Simulation summary

crystal	symmetry	system	theory	result	observed
Sr3Al2O6	I4/mmm	-	r²SCAN	formation enthalpy -3.17 eV atom⁻¹	Sr3Al2O6 (Pa-3): formation enthalpy -3544.7 kJ/mol, or -3.3398 eV/atom (298 K)
orthorhombic Y2AuTe	#63	-	r²SCAN	formation energy E_f of the most favorable swap defect between two different elements 1.09 eV	-
Y2Ti2Co15	R-3m	(10-11) surface	r²SCAN	F adsorption energy (r2SCAN) -1.972 eV	-
α-tungsten monoboride(0 0 1)	#141	-	PBEsol	surface formation energy 3.04 J m-2	-
Al2SeO6	Pnnm	(100) surface	r²SCAN	surface formation energy 1.24 J m-2	-
chalcopyrite copper indium diselenide	#122	S_i	r2SCAN, against HSE06's band edges	defect donor level below the conduction band edge 0.50 eV; trap depth of the deepest defect level, relative to the nearest band edge 0.25 eV	-
tetragonal ordered Mg0.25Cd0.5Zn0.25Te	#82	-	HSE06	calculated bandgap energy 2.05 eV	-
Mg5SeS4	R-3m	-	HSE06	calculated bandgap energy 2.92 eV	-